{"formula": "Cd2Mg2Se5Zn", "sg": "No. 44", "xc": "r²SCAN", "me* [m0]": 0.16}
{"formula": "Na3Ag3Sb2", "sg": "R-3m", "xc": "PET-OMat-S (machine-learned potential)", "remark": "without LO-TO splitting", "highest-frequency Γ mode without LO–TO splitting [1/cm]": 205}